First-principles data

Compound	Space group	Theory	Volume [Å³/atom]
La-Au-Al compound La₄Au₃Al	Pmm2, No. 25	r2SCAN meta-GGA	28
BaNbNiAs2	I-4m2	r2SCAN meta-GGA	22